At the RPBE//rev-vdW-DF2 level, the reaction Rh(acac)(CO)2(g) + 3 N2O(g) → Rh(s) + 7 CO(g) + 7/2 H2(g) + 3 N2(g) (acac: acetylacetonate) (remark: this method missed its lab check, putting depositions too far uphill) shows a ΔE_rxn (electronic) of 0.36 eV, a reaction free energy at 200 °C with each gas at 1 bar of -7.41 eV, a reaction free energy at 300 °C with each gas at 1 bar of -8.77 eV and a reaction free energy at 400 °C with each gas at 1 bar of -10.13 eV.